| Compound | Space group | Case | Functional | Remark | Result | lab value |
|---|---|---|---|---|---|---|
| NaAuSe (sodium gold selenide) | Cmcm | no spin | r2SCAN+rVV10 | - | calculated band gap E$_g$ 2.0 eV | - |
| CoIBr | I212121 | - | a study of an altermagnet's splitting in HSE06 (with r2SCAN+U's k-mesh correction) | from a coarse k-mesh | HSE06 mean altermagnetic band splitting 0.077 eV | - |
| Sc2ZrSi2 | P4/mbm | - | DFT-r2SCAN | - | magnetic moment 0.0 μB per atom | - |
| Hf$_2$MnNi intermetallic | Fm$\bar{3}$m | - | DFT-r2SCAN | - | magnetic moment 0.2 μB per atom | - |
| CaZnSn | P63/mmc | - | DFT-r2SCAN | - | magnetic moment 0.0 μB per atom | - |
| vacancy-ordered double perovskite Rb2TeBr6 | Fm-3m | - | r2SCAN+rVV10 | - | magnetic moment 0.0 μB per atom | - |
| Ag$_2$CuF$_4$ (silver copper fluoride) | P2$_1$/c | - | DFT-PBE | - | maximum local magnetic moment 0.67 Bohr magnetons; J$_s$ 0.00 T; min(E$_{non}$-FM) − E$_{FM}$ 0.0 meV per magnetic atom | - |
| K3P | P63cm | - | HSEsol | - | calculated direct gap E$_g$^dir 0.94 eV; crystal density 1.81 g/cm3; energy above the lowest-energy combination of other phases -11 meV atom⁻¹ | - |
| Yb$_2$O$_3$ (ytterbium oxide) | R$\bar{3}$c | - | DFT-r2SCAN | - | crystal density 9.51 g/cm3; energy above the lowest-energy combination of other phases 68 meV atom⁻¹; cohesive energy per atom 5.91 eV atom⁻¹ | Yb2O3 (Ia-3): density 9170 kg/m³ |
| Cs$_3$LaI$_6$ (cesium lanthanum iodide) | P4$_2$/m | - | r2SCAN+rVV10 | - | atomic volume 48 Å^3/atom | - |
| chalcopyrite ZnSnP2 | I-42d | - | r2SCANh | - | heat of formation -0.3 eV atom⁻¹ | formation enthalpy -86.6 kJ/mol |
| Cs$_2$Ag$_2$CrS$_4$ (cesium silver chromium sulfide) | Ibam | - | r2SCAN+rVV10 | - | calculated direct gap E$_g$^dir 0.88 eV | - |
| ScNbOs2 | Fm-3m | (110) surface | DFT-r2SCAN | - | vacuum work function 4.4 eV | - |
| Si$_2$O$_3$(OH)$_2$·3H$_2$O | P1 | - | r2SCAN+rVV10 | - | energy above the lowest-energy combination of other phases 28 meV atom⁻¹ | - |
| AlF$_3$ (aluminum fluoride) | I4/mcm | - | DFT-r2SCAN | - | magnetic moment 0.0 μB per atom | - |
| Cu7S8 | R-3m | temperature: 800 | PET-MAD | - | mean α$_L$ (300–800 K) from uMLIP molecular dynamics 14.5 10⁻⁶/K; thermal expansion anisotropy (max − min over the cell axes) from 300 K to 800 K in MD with a universal interatomic potential 0.8 10⁻⁶/K | - |
| C2 Ho1 Li1 N4 | C2/m | - | r2SCAN+rVV10 | 4f levels left out | calculated band gap E$_g$ 3.5 eV | - |
| SmMoO$_3$ (samarium molybdenum oxide) | R3c | - | r2SCAN+U | - | atomic volume 13 Å^3/atom | - |
| As1 Cl6 Cs2 Tl1 | Fm$\bar{3}$m | - | DFT-HSE06 | - | calculated band gap E$_g$ 1.8 eV | - |
| KLi$_2$AuO$_2$ (potassium lithium gold oxide) | Pnnm | - | DFT-r2SCAN | - | calculated band gap E$_g$ 2.7 eV | - |
| TlCaI$_3$ (thallium calcium iodide) | Cmcm | start: r²SCAN | G0W0@r2SCAN | - | lowest direct QP gap from one-shot GW starting from r2SCAN 5.31 eV; smallest vertical gap minus band gap by single-shot GW on r2SCAN orbitals 0.19 eV | - |
| K4Nb(CN)8 | I-4 | - | DFT-r2SCAN | the magnetic order is undecided | magnetic moment 0.0 μB per atom | - |
| NaThAu2Ge2 | P-3m1 | - | DFT-PBE | - | crystal density 9.87 g/cm3; energy above the lowest-energy combination of other phases 23 meV atom⁻¹; cohesive energy per atom 3.99 eV atom⁻¹; total DOS at the Fermi energy 0.56 per eV per atom | - |
| HfRuSi (hafnium ruthenium silicide) | P$\bar{6}$2m | - | DFT-PBE | - | modulus of rigidity (G) 107.2 GPa; Young's modulus E 273 GPa | - |